Simulation summary

Ti4C3As (P63/mmc) | HSE (remark: doubtful: it includes the strain energy of another functional's geometry) | energy of formation: -1.04 eV/atom
iron niobium oxide (FeNb2O6) (No. 12), (001) surface, film thickness 17.9 Å | LDA+U (remark: doubtful: it includes the strain energy of another functional's geometry) | surface energy: 1.40 J/m2
As2O3 (No. 5), 2D slab, 4-layer slab | BEEF-vdW | ionization energy: 6.14 eV
sodium chromium selenide (NaCrSe2) (No. 164), Co substituting for Cr, substitution level 1/9 | r2SCAN+rVV10 | substitution energy: 1.81 eV
Lu2Sn2O7 (Fd-3m) | HSE03 | calculated widest gap near the Fermi level: 4.180 eV | calculated gap between filled and empty levels: 4.180 eV
Ag3PTe4(100) surface (No. 31), film thickness 13.0 Å | HSE | surface energy: 0.19 J/m2
tantalum palladium sulfide (Ta2PdS6) (No. 12), Br substituting for S (site 2 of 3), substitution level 1/18 | PET-OMAD-S (machine-learned potential) (remark: doubtful: it includes the strain energy of another functional's geometry) | substitution energy: 0.13 eV
Rh2Al5 (P63/mmc) | rev-vdW-DF2 | density of states within about 0.4 eV of the Fermi level: 0.171 states/eV per atom
GaIn4P4As(100) surface (No. 119), film thickness 6.2 Å | GGA-PBEsol | ionization energy: 5.03 eV
TaAsTe (No. 71) | GGA-PBEsol | density of states within about 0.2 eV of the Fermi level: 0.517 states/eV per atom | shear modulus (Hill average): 61.87 GPa | Young's modulus (Hill average): 156.7 GPa | Poisson's ratio (Hill average): 0.266 | longitudinal speed of sound in a polycrystal: 4.329 km/s | transverse speed of sound in a polycrystal: 2.443 km/s
calcium aluminum fluoride (CaAlF6) (No. 225), (001) surface, film thickness 12.1 Å | GGA-PBEsol | work function: 9.30 eV
WCrCo2 intermetallic (No. 123), Ta substituting for W, substitution level 1/8 | rev-vdW-DF2 | density of states within about 0.4 eV of the Fermi level: 0.935 states/eV per atom
LaK2O6I (No. 225), neutral I-site vacancy, 40-atom supercell, referenced to the pure elements | LDA (remark: doubtful: it includes the strain energy of another functional's geometry) | defect formation energy: 13.42 eV
Pt4NiCu5, (100) film, about 13 Å thick (on the ordered crystal's own axes) | HSE (remark: doubtful) | work function: 4.96 eV
barium copper bismuth selenide (BaCuBiSe3) (No. 11), (010) surface, film thickness 6.2 Å | HSE | ionization energy: 4.73 eV
yttrium cadmium selenide (Y2CdSe4) (No. 141), S substituting for Se, substitution level 1/16 | HISS | calculated widest gap near the Fermi level: 1.896 eV | calculated gap between filled and empty levels: 1.896 eV
Pd2GeO6, As substituting for O (next to 2 Ge and 1 Pd) in a sheet, substitution level 1/30 | GGA-PBEsol | net spin moment of the cell: 1 μB | largest spin moment on one atom: 0.313 μB
Sr5Ca (Pmmn), (010) surface, 12.5 Å film | r²SCAN | work function: 2.52 eV
lanthanum copper bismuth oxide (La3Cu2BiO8) (No. 99), Fe substituting for Cu (site 1 of 2), substitution level 1/4 | r2SCAN+rVV10 | density of states within about 0.4 eV of the Fermi level: 0.104 states/eV per atom | largest spin moment on one atom: 2.729 μB
TiVRuSn (F-43m), (110) surface, 8.9 Å film | HSE12s | net moment: 0.75 μB/atom
Sc2In3AlN6 (P31m), As substituting for N (next to 3 In and 1 Sc), 1 in 18 | HSE | calculated widest gap near the Fermi level: 1.831 eV | calculated gap between filled and empty levels: 1.831 eV
Sr2AgZn intermetallic (No. 38), (010) surface, film thickness 6.8 Å | GGA-PBEsol | density of states within about 0.2 eV of the Fermi level: 0.766 states/eV per atom
RuCo2PtAl4 intermetallic (No. 166), neutral Ru-on-Pt antisite defect, 32-site supercell | r²SCAN | mean outward shift of the defect site's first shell of neighbours: -0.022 Å | largest shift of a host atom: 0.055 Å
Sc4RuCo intermetallic (No. 97), (100) surface, film thickness 12.5 Å | GGA-PBEsol | work function: 2.59 eV